DFT results

ωB97M-V/SMD//B3LYP-D4 run on SnF3-NHSn(OH)3 + HF reaction in water (Sn–N cleavage, cluster model of an oxidized Sn nitride surface), with 3 extra explicit water molecules and 1 M etchant, route where the new group first attaches to the metal (remark: this method missed its lab check; no saddle was found, so a constrained structure stands in for it; includes the metal's uptake of water; the metal may hold too few waters; forms with a further bridge, which can be much lower, were left out) finished: electronic energy of the second saddle point (Sn-N breaking) relative to the separated-reactant asymptote = -174.8 kJ/mol